First-principles data

amorphous InGaZnO4, Zn atom (bonded to 4 O; 2.37 Å from the defect) at an O vacancy holding two H (charge +2; as one H on metal and a hydroxyl; the missing O was bonded to 1 In, 1 Ga and 1 Zn; nearest metals Ga at 1.8 Å, In at 2.4 Å, Zn at 2.5 Å, Zn at 3.0 Å and Ga at 3.6 Å); DFT (r2SCAN) (remark: not checked against measurements; a learned potential made the glass; without the cell's charged background, about 0.2 eV higher per unit of positive charge; with the core hole its sign may differ); Zn 1s binding energy shift in the initial-state approximation, relative to the Zn mean in the pristine film: 0.71 eV; initial-state Zn 1s core-level binding energy shift relative to the same atom in the defect-free structure: 0.92 eV
amorphous oxide with a metal composition of In:Ga:Zn = 1:1:2, Zn atom (bonded to 4 O; 3.06 Å from the defect) at interstitial H (charge +1; as a hydroxyl; nearest metals Zn at 2.5 Å, Zn at 2.6 Å, In at 2.7 Å, In at 2.8 Å and Ga at 2.9 Å); DFT (r2SCAN) (remark: not checked against measurements; a learned potential made the glass; includes a lasting rearrangement of the glass; without the cell's charged background, about 0.2 eV higher per unit of positive charge; with the core hole its sign may differ); Zn 1s binding energy shift in the initial-state approximation, relative to the Zn mean in the pristine film: -0.21 eV; initial-state Zn 1s core-level binding energy shift relative to the same atom in the defect-free structure: -0.14 eV